Computed values

When a Si atom (bonded to 3 O at 1.61 to 1.62 Å and 1 S at 2.10 Å; bonded to the added S; 1.7 Å into the amorphous SiO2 from the interface) at an N dangling bond (backed by two Si) with S in place of the N (charge 0; 2.1 Å into the amorphous SiO2 from the interface) in a stack of SiO$_2$/Si(001) system with nitrogen incorporation is calculated with r²SCAN ΔSCF on HSE06 geometries (remark: atoms' shifts narrowly missed their lab check; one small model of the interface; the frozen core made Si's shifts 12% too large in test molecules; includes this model's interface dipole), the core-level Si 2p binding-energy shift (relative to the mean line inside the Si without the defect) is 3.53 eV.
When a Si atom (bonded to 3 O at 1.62 to 1.65 Å; 1.4 Å from the defect's centre; 3.1 Å into the amorphous SiO2 from the interface at the C face (000-1) of 4H-SiC) at an O vacancy (charge 0; 3.8 Å into the amorphous SiO2 from the interface at the C face (000-1) of 4H-SiC) in a stack of 4H-SiC/SiO$_2$ heterostructure formed on the polar faces is calculated with r²SCAN ΔSCF on HSE06 geometries (remark: atoms' shifts narrowly missed their lab check; one small model of the interface; the frozen core made Si's shifts 12% too large in test molecules), the core-level Si 2p binding-energy shift (relative to the same atom without the defect) is -0.71 eV.